Calculated properties

At the rVV10 level, NbSe4W [Pm] shows a lowest optical phonon at the zone centre (negative if imaginary) of 95.64 cm⁻¹.

According to EAM (force field), FeCu2Al4 [I4/mmm] has a lowest optical phonon at the zone centre (negative if imaginary) of 58.51 cm⁻¹.